Computed values

- SiO2(010) [Cc], 13.2 Å film: LDA ionization potential 6.88 eV [experiment: SiO2 (amorphous): ionisation energy 9.4 eV]